CaZn3Ga2 (P6/mmm, no. 191); r²SCAN; magnetization M 0.00 μB per atom
BaAu2GeS4 (I222, no. 23); r2SCAN+rVV10; magnetization M 0.00 μB per atom
MgRh3Al2 (P-3m1, no. 164); r²SCAN; magnetization M 0.00 μB per atom
chalcopyrite magnesium silicon arsenide; HSE; magnetization M 0.00 μB per atom
KZn2ScS4 (P-3m1, no. 164); r²SCAN; magnetization M 0.00 μB per atom
GaAlTeO6 (P312); r²SCAN; magnetization M 0.00 μB per atom
Na4ZnPCl3 (P6_3/mmc, no. 194); r²SCAN; magnetization M 0.00 μB per atom
RbTl2F3 (I4/mmm, no. 139); r2SCAN+rVV10; magnetization M 0.00 μB per atom
CaY2Te4 (Fd-3m, no. 227); r2SCAN+rVV10; magnetization M 0.00 μB per atom
SrIrAs (P2_13, no. 198); r²SCAN; magnetization M 0.00 μB per atom
RuSi3As3 (Cm, no. 8); r²SCAN; magnetization M 0.00 μB per atom
Si3(BO3)4 (I-43d, no. 220); r2SCAN+rVV10; magnetization M 0.00 μB per atom
TlMgSiTe3 (P-31m, no. 162); r2SCAN+rVV10; magnetization M 0.00 μB per atom
GaTeCl (P6_3mc, no. 186); r2SCAN+D4; magnetization M 0.00 μB per atom
SrBe(CO3)2 (C2, no. 5); r2SCAN+rVV10; magnetization M 0.00 μB per atom
Zn2MoO4F2 (C2, no. 5); r2SCAN+rVV10; magnetization M 0.00 μB per atom
ThMgAlH (P-6m2); r²SCAN; magnetization M 0.00 μB per atom
KCdAs3O6 (P3); r²SCAN; magnetization M 0.00 μB per atom
BaScBr5 (C2/c); r2SCAN+rVV10; magnetization M 0.00 μB per atom
MgIn(CN2)N (R3m); r²SCAN; magnetization M 0.00 μB per atom
AlSbBr5 (P-1, no. 2); r2SCAN+D4; magnetization M 0.00 μB per atom
NbZn2Ga (P4_2/mmc, no. 131); r²SCAN; magnetization M 0.00 μB per atom
Sr2MnO4 (I4/mmm); r2SCAN+U; magnetization M 0.00 μB per atom
Pd3Bi2Se2 (C2/m); r2SCAN+rVV10; magnetization M 0.00 μB per atom